DFT results

Crystal  Space group  Case  Theory  Remark  Result
Bi4 S1 Y5(001) surface  I4/m  12.3 Å film  GGA-PBEsol  -  work function 3.72 eV
Cu5 Sc1  P6/mmm  Ag_Cu center (6-fold site), 1 in 30  LDA  doubtful: it includes the strain energy of another functional's geometry  energy of substitution 0.37 eV
F2 Ni1 S6  P-1  -  N12-SX  -  calculated band gap 2.71 eV
Ba1 Ir1  R-3m  -  GGA-PBEsol  doubtful  net spin moment 0.18 μ_B/atom
AlB2 (aluminium diboride)  P6/mmm  Ge_Al center, 1 in 8  r²SCAN  -  a 3.006 Å; cell parameter along the c axis 3.336 Å; doped-site bond distance d_avg, averaged over the 12 nearest neighbours 2.457 Å; volumetric strain based on volume per atom 2.979 %
Al2 Ir3 Ta1  P4/mmm  -  r²SCAN  -  a 2.917 Å; cell parameter along the c axis 10.01 Å
Sc3Ir2Co  P-3m1  neutral Ir vacancy (site 2 of 3), 36-atom cell, from the pure elements  r²SCAN  -  E_f 2.47 eV
Pd1 S8 V4  I-4m2  -  r²SCAN  -  a 6.812 Å; cell parameter along the c axis 9.634 Å
Bi1 La2 Te1(11-20) surface  R-3m  9.2 Å film  MVS  -  work function 3.01 eV
Sr2Ta2O7  Cmcm  Y substituting for Sr (12-fold site), 1 in 8  rev-vdW-DF2  doubtful: it includes the strain energy of another functional's geometry  energy of substitution 0.84 eV
Au2 Y3 Zn1  P4/mmm  -  GGA-PBEsol  -  K_0 84 GPa
TcCl3 (technetium(III) chloride)  R-3m  Ru_Tc center, 1 in 6  LDA  doubtful: it includes the strain energy of another functional's geometry  energy of substitution 1.38 eV
rhombohedral Sb2Te3  R-3m  Mn substituting for Sb, 1 in 14  SevenNet-l3i5 (machine-learned potential)  doubtful: it includes the strain energy of another functional's geometry  energy of substitution 0.13 eV
BaFe2Si2  I4/mmm  -  PBEsol+DMFT  -  calculated band gap 0.00 eV
Cu2 S1 Te2 Zr1  P-1  neutral Zr_Cu center (next to 1 Cu, 2 S, 2 Te and 2 Zr), 24-atom cell  HSE06  -  calculated width of the largest electronic gap close to E_F 0.337 eV; calculated ε(lowest unoccupied) − ε(highest occupied) 0.337 eV; total magnetization of the cell 1 Bohr magnetons; largest on-site spin moment 0.208 Bohr magnetons
Al1 F1 H5 Lu1  I4mm  -  PBEsol+D3(BJ)  doubtful  directional harmonic mean hole mass ⟨1/m_h*⟩⁻¹ 0.636 m₀